Computed values

When Mg3ZnO4 [Pm-3m] (at 15 GPa) is calculated with SCAN+rVV10, the calculated smallest direct gap is 4.990 eV.

When Zr₃S₂SeTe₃ [Cm, no. 8] (pressure: 6 GPa) is calculated with HSE06+D3(BJ), the calculated band gap is 0.0 eV.

We ran mBEEF on BaLaCoO4 [I4mm] and found that its energy of formation is -2.6 eV per atom.

When YCuSrS₃ [Cmcm, no. 63] (same cell size and shape as SrCuBiS₃) is calculated with DFT (LDA), the calculated band gap is 1.3 eV.

When Ba3Hf2ZrO9 [Cmmm] is calculated with DFT (r2SCAN) (remark: doubtful), the hole mass (harmonic mean over directions) is 1.282 m_e.

When ordered In₀.₂Al₀.₈P₀.₈As₀.₂ [R3m, no. 160] is calculated with PET-MAD-S 1.6+D3(BJ) (machine-learned potential), the energy of formation is -0.6 eV per atom.

We ran hybrid DFT (HSE06) on HgCu₂SiSe₄ [I4̄2m, no. 121] and found that its calculated band gap is 1.0 eV.

When ordered Cd₀.₂Hg₀.₈Se₀.₄Te₀.₆ [R3m, no. 160] is calculated with DFT (r2SCAN), the energy of formation is -0.3 eV per atom.

When ordered Cd₀.₂Zn₀.₈S₀.₄Te₀.₆ [R3m, no. 160] (+1.6% biaxial strain parallel to (101̄0), zero out-of-plane strain) is calculated with DFT-PBEsol, the energy relative to the unstrained cell is 5.149 meV/atom and the mean in-plane stress, positive in tension is 1.954 GPa.

We ran hybrid DFT (HSE06) on PbO2 [I4/m] and found that its energy of formation is -0.7 eV per atom. Experiment gives PbO2 (β, P42/mnm) a formation enthalpy of -66.12 kcal/mol (298 K).

When Ni₄LuY₃Sb₄ [P4̄3m, no. 215] is calculated with r2SCAN+rVV10, the volume is 21 Å³ per atom.

When Zr₂VSe₂S₄ [C2/m, no. 12] is calculated with DFT (LDA), the net moment is 0.1 μB per atom.

When GaZn₂LiO₄ [I4̄2m, no. 121] is calculated with evGW0@PBEsol, the calculated band gap is 4.0 eV.

We ran optB88-vdW on CaSr₂SbBr₂Cl [P4/mmm, no. 123] and found that its calculated band gap is 1.4 eV.

When AuAg₃S₂ [R32, no. 155] is calculated with DFT (r2SCAN), the mean electron mass is 0.51 electron masses.

When AlGeTe [R3̄m, no. 166] is calculated with rev-vdW-DF2, the elastic constant C13 is 10.42 GPa, the elastic constant C33 is 38.64 GPa, the elastic constant C44 is 11.34 GPa and the Poisson's ratio (Hill average) is 0.233.